* LuAlO3 (P63/mmc): PBE magnetic moment 0.0 Bohr magnetons per atom
* Si2H6Te (P-1): r2SCAN+D4 magnetic moment 0.0 Bohr magnetons per atom
* OsSe2 (osmium selenide) (Pa-3): PBE magnetic moment 0.0 Bohr magnetons per atom
* Li2Te (lithium telluride) (P6_3/mmc): r2SCAN+D4 magnetic moment 0.0 Bohr magnetons per atom
* K2PdAs2 (potassium palladium arsenide) (Cmcm): r2SCAN magnetic moment 0.1 Bohr magnetons per atom
* double perovskite Ba2ScTaO6 (Fm-3m): PBE magnetic moment 0.0 Bohr magnetons per atom
* Tl2SeS (Fmmm): r2SCAN+rVV10 magnetic moment 0.0 Bohr magnetons per atom
* NH4Sn2I5 (I222): r2SCAN magnetic moment 0.0 Bohr magnetons per atom